Calculated properties

Calculations on F on O's site in amorphous In-Ga-Zn oxide (In:Ga:Zn = 2:3:1) (at an O site originally bonded to Ga at 1.84 Å, Ga at 1.87 Å, In at 2.07 Å, Fermi level at the conduction band minimum, against ½F2 and ½O2) with r2SCAN (remark: a learned potential made the glass; not checked against measurements; one site in one model; in a larger cell the conduction band may take its electrons; includes a lasting rearrangement of the glass) yield an energy required to form the defect in charge state -1 of 0.89 eV.

With r2SCAN, we obtain for an O atom (bonded to 1 In and 3 Zn; 3.89 Å from the defect) at interstitial H (charge -1; as a hydroxyl; nearest metals Zn at 2.5 Å, Zn at 2.5 Å, Ga at 2.7 Å, In at 2.9 Å and Ga at 3.0 Å) in amorphous InGaZnO4 (remark: not checked against measurements; a learned potential made the glass; it may ionize in a larger cell; metals trap two of the electrons, and in HSE06 such forms are almost never as stable as charge +1; without the cell's charged background, about 0.2 eV higher per unit of positive charge; with the core hole its sign may differ) an initial-state contribution to the O 1s binding energy shift from the average over O atoms in the defect-free film of -0.02 eV and an initial-state oxygen 1s core-electron binding energy minus that of the same atom without the defect of -0.07 eV.

With r²SCAN+rVV10, we obtain for the reaction C4H9O2* + H2 → C4H10O2 + H* at a full inhibitor layer of butanal (bound by butanal + H* → C4H9O*; 3.0 per nm²) on hydroxylated m-ZrO2(-111) with 4.5 bridging OH/nm² (1.33 nm² cell) (remark: the reference surface relaxed to a lower form) a ZPE correction to the transition-state energy, relative to the separated reactants of 0.13 eV.

With r²SCAN+rVV10, we obtain for an O atom (in C2H5O; bonded to C, and to Ga of the surface) of reacted EtOH (split into C2H5O (on Ga) and H (on N)) on bare, unpassivated (10-10) GaN (coverage 1.01 per nm²) (remark: other products may be lower) a bonded O–C distance of 1.41 angstrom, a d(O–Ga_surf) of 1.81 angstrom and a height above the topmost non-hydrogen atom of the adsorbate-free surface of 1.9 angstrom.